Calculated properties

3-atom copper cluster adsorbed on the (2×1)-reconstructed Si(100) surface passivated by one OH and one H per dimer, with all OH aligned on one side of the row, lowest-lying isomer found, unreacted with the support; PBEsol (remark: the same calculation in r2SCAN+rVV10 missed its lab check; an atom lies within the surface; includes the cost of raising sunken adatoms to the surface; rests on an intact structure that is metastable against reacting with the surface; the flat form isn't level); island binding energy per atom with respect to well-separated adatoms (> 0 if bound): 0.22 eV; detachment energy of one atom to an isolated adatom: 0.53 eV
the reaction Ni(CH2CHCH2)2* → Ni(CH2CHCH2)(CH2CHCH)* + H* on Si-terminated NiSi2(111); optB88-vdW//rev-vdW-DF2 (remark: this method puts whole depositions too far uphill); reaction energy with each species adsorbed separately: 0.17 eV
TiSi2 [#70], phosphorus displaced off-center from the titanium lattice site, a shortest, b intermediate, c longest; PBEsol (remark: not checked against measurements); defect formation energy relative to the lowest-energy P site at the Ti-rich limit where a native defect becomes spontaneous: 5.81 eV; defect formation energy relative to the lowest-energy P site at the Si-rich limit where a native defect becomes spontaneous: 0.52 eV; defect formation energy relative to the lowest-energy P site, with chemical potentials halfway between their extremes: 3.16 eV
an isolated pair of neutral Ti and Br atoms, lowest electronic state found, head-on collision, by centre-of-mass energy; scalar-relativistic PBE0 (remark: not checked against measurements); r_min(E = 1000 eV): 0.546 Å; r_min(E = 3000 eV): 0.3806 Å
amorphous mixed oxide of indium, gallium and zinc in the atomic proportions 2:1:1, In atom (bonded to 6 O; 3.95 Å from the defect) at an O vacancy holding one H (charge +1; as H on metal; the missing O was bonded to 2 Ga and 1 Zn; nearest metals Ga at 1.8 Å, Zn at 1.9 Å, Ga at 2.6 Å, Ga at 2.7 Å and Ga at 3.7 Å); LAK on r2SCAN geometries (remark: such values missed their lab check, which had only other elements; a learned potential made the glass); nuclear quadrupole interaction constant C_Q(¹¹⁵In): -133 MHz
surface-hydroxylated m-HfO2(-111) (2.3 OH_t and 2.3 OH_br per nm²), surface Hf atom (bonded to 7 O, and to O of the adsorbate; 1.8 Å below the adsorbate-free surface's top heavy atom) beside adsorbed atomic O, adsorbed at a surface density of 0.76 × 10¹⁴ per cm²; r2SCAN on r2SCAN+rVV10 geometries; Bader atomic charge q(Hf) in the electronic ground state: 2.65 e; final-state Bader charge of Hf, including the core-hole charge: 2.79 e
amorphous InGaZnO4 (cooled at 270 K/ps), Ga atom (bonded to 4 O; 3.58 Å from the defect) at an O vacancy (charge +2; the missing O was bonded to 1 In, 1 Ga and 1 Zn; nearest metals In at 2.6 Å, Zn at 2.7 Å, Zn at 2.8 Å, Ga at 2.9 Å and In at 3.1 Å); HSE06 on r2SCAN geometries (remark: such values missed their lab check; a learned potential made the glass; includes a lasting rearrangement of the glass); ⁷¹Ga quadrupole coupling constant (C_Q): 21.8 MHz
C–H scission step C5H5(a) → cyclo[CCHCHCHCH](a) + H(a) on the NiSi(111) slab with Ni/Si termination; RPBE//rev-vdW-DF2 (remark: not checked against measurements); reaction energy with each species adsorbed separately: 0.14 eV
B20 CoSi(001)/O/B20 CoSi(001) junction with 7.8 O atoms/nm², lower layer first, close-packed rows parallel; r2SCAN + Landauer transport (remark: this method missed its lab check on sharp joins of pure metals; an idealized interface; sensitive to the cell, as the crystal has few channels; a lower structure may exist); resistance-area product: 97.8 fΩ m²; R̄: 86.5 %; Landauer conductance per unit area: 0.008846 ×10¹⁵ S/m²
the reaction Ru(C2H5)Cp(CO)2* → Ru(cyclo[CCHCHCHCH])(C2H5)(CO)2* + H* on Ru(0001) precovered with 7.5 H per nm², 1.59 nm² cell; rev-vdW-DF2 (remark: this method missed its lab check on clean surfaces' barriers); activation energy (Ea) relative to the adsorbed reactant state: 0.20 eV; ETS relative to the gas-phase reactant: -2.40 eV; ΔΔE_TS (covered − clean, each vs. gas phase): 0.22 eV
amorphous SiO2 with 4.1×10¹⁴ OH/cm², reaction O-H* + HfCp2Me2 → O-Hf(C5H5)2Me* + CH4 (HfCp2Me2 = bis(cyclopentadienyl)dimethylhafnium), cell footprint 1.45 nm², gas pressure set to 10 Pa; transition-state theory on r2SCAN+rVV10 (remark: this method missed its lab check on sticking probabilities; a lower path may exist; one patch of a glass that a learned potential made; the slab has a lower form); activation energy of the reaction from the adsorbed state, from the local Arrhenius slope at 250 °C: 0.38 eV; log10 of the frequency factor for reaction of the adsorbed molecule in s⁻¹ at 250 °C: 12.4; log10 of the forward rate constant from the adsorbed state (s⁻¹) at 250 °C: 8.8; lg(k_rev/s⁻¹), T = 250 °C: -7.5; log10 of the reaction probability at 250 °C: 0.0
(3-dimethylaminopropyl)dimethylindium adsorbed on fluorinated bixbyite In2O3(111), with 10.1 F per nm², molecular adsorption, coverage 0.56 nm⁻²; ωB97M-V//r2SCAN+rVV10 (remark: not checked against measurements; partly dissociated, with a bond stretched by over 18%; one of several forms of this termination; a bond of the surface opens); Ead (negative values indicate attraction to the surface): -2.43 eV
OSG network (SiCOH) of composition Si27C18O45H54 with 1.5 silicon atoms per CH3 group, one HCl molecule, at the migration bottleneck of one glass model, centred 1.96 Å from the nearest atom before gas insertion, tightest contact 1.91 Å from guest H to host O; r2SCAN on r2SCAN+rVV10 geometries (remark: not checked against measurements; the glass is a bond-switching model; a lower path may be missing); permeation barrier (highest point on the lowest-barrier path through the glass, relative to the free gas): 0.06 eV; Ea for diffusion (highest transition state on the easiest route through the glass vs. the most stable site): 0.30 eV
gaseous RuCpH(CO)2, name: dicarbonyl(cyclopentadienyl)hydridoruthenium; ωB97M-V without VV10//ωB97X-D3(BJ) (remark: not checked against measurements); static electronic polarizability (αxx + αyy + αzz)/3: 17.1 Å³
gas-phase dissociative electron attachment e⁻ + Ta(NtBu)F2 → Ta(NtBu)F + F⁻; B2GP-PLYP-D3(BJ)//ωB97X-D3(BJ) (remark: not checked against measurements); reaction threshold energy from thermochemistry at 0 K: 3.27 eV
gas-phase reaction TaI5 → TaI4 + I; ωB97M-V//PBE0-D3(BJ) (remark: not checked against measurements; unsure, as CCSD(T) disagrees); ΔrH(298 K): 150.9 kJ mol⁻¹
aqueous conversion of [Ti(C4H5O4)(OH)3(H2O)] (distorted octahedral, singlet, ligand bound by 2 carboxyl O, protonated at carboxyl O) to [Ti(C4H5O4)(OH)3(H2O)2] (octahedral, singlet, ligand bound by 1 carboxyl O, protonated at carboxyl O), balanced by liquid water; ligand, in any protonation state: succinate; PBE0-D3(BJ)/SMD//B3LYP-D4 with no outer waters (remark: not checked against measurements); ΔG° at 25 °C: 0.6 kJ mol⁻¹
Si in place of one Co atom 2.1 Å below the Al/Co-terminated CoAl(110) surface; RPBE on rescaled rev-vdW-DF2 geometries (remark: the same calculation in rev-vdW-DF2 missed its lab check on pure metals; metastable, as a structure with a displaced host atom lies lower); E_f(Si_Co) vs. solid Si and FM bulk Co: 1.19 eV; energy of segregation from the corresponding site 4.1 Å deep to this site (negative if favorable): -0.88 eV
vacant O site near the interface of SiO2 on the (001) surface of Si0.75Ge0.25 strained to Si, 5.7 Å into the amorphous SiO2 from interface 1, total charge 0, reaction: Si-Si + H2 → Si-H + H-Si; r2SCAN + transition-state theory with a kT/h prefactor (remark: one path at one site in one model; not checked against measurements); log10 of the forward rate constant (s⁻¹) from the ZPE-corrected barrier at 125 °C: -7.8; log10 of the forward rate constant (s⁻¹) from the ZPE-corrected barrier at 400 °C: 0.9; log10(k_rev/s⁻¹) with zero-point energy correction at 125 °C: -28.7; log10(k_rev/s⁻¹) with zero-point energy correction at 400 °C: -11.5
freestanding ZrO2 membrane with (101) faces and 6 cation layers, derived from the tetragonal P42/nmc polymorph, indexed on a 3.6 × 3.6 × 5.2 Å cell, bare, doped with 1 Al for Zr and 1 interstitial H per 45 Å² cell, dopants in the middle layers; LDA on r2SCAN+rVV10 geometries (remark: not checked against measurements; the doped film is only metastable); ΔE_sol(Al) (corundum + H2O in, monoclinic ZrO2 out): 1.178 eV per Al; unsigned change in vacuum-level step relative to the undoped film: 0.10 eV
P42/nmc-phase ZrO2 whose cation sites are 12.5% In and whose O sites are 3.12% vacant, the vacancies compensating the dopant, 0 GPa, Zr28In4O62 quasirandom supercell, single configuration; LDA (remark: the same calculation in r2SCAN+rVV10 missed its lab check); ⟨ε^S⟩, static relative permittivity: 38.1; minimum principal static dielectric constant (clamped, constant strain): 22.1; intermediate principal static κ at fixed strain: 42.6; largest eigenvalue of the static dielectric tensor at fixed strain: 49.7
an O vacancy in amorphous In-Ga-Zn oxide (In:Ga:Zn = 2:1:3), 162-atom sample no. 5; HISS (remark: a learned potential made the glass; not checked against measurements); long-range diffusion barrier relative to the most stable site, q = +2: 1.44 eV
beta-Si3N4 [#176], Si-H pair (Si_{N}–H_{i}), charge +1, spin 1/2, on the N site with 3 Si at a mean 1.74 Å, about Cs symmetry, nucleus: Si with 1 H at 1.47 Å and 3 Si at 2.19 to 2.36 Å, part of the defect and with the most spin; DD-PBE0 on HSE06 geometries (remark: this charge is never the stable one; the isotropic part lacks core polarization); Si-29 contact hyperfine constant: -274 MHz; ²⁹Si anisotropic HFCC A_aniso (A∥ = A_iso + 2A_aniso): -58.1 MHz
Si on the Al site at the 180° domain boundary on the (21-30) plane in wurtzite AlN, charge state +1, one defect per 83 Å² of an IDB* kinked every 2½ cells, wall step displacing the kinks, +4% biaxial strain perpendicular to the polarization; PBEsol on r2SCAN+rVV10 geometries (remark: not checked against measurements; uncorrected for its images' field, which can attract the wall); activation energy for the domain wall to step through the defect (easier direction): 1.092 eV; activation energy of the single wall step that crosses the defect, taken in the harder direction: 1.094 eV; overall barrier to wall passage through the defect, lower-barrier direction: 1.149 eV; Ea for domain-wall motion past the defect (overall, hard direction): 1.195 eV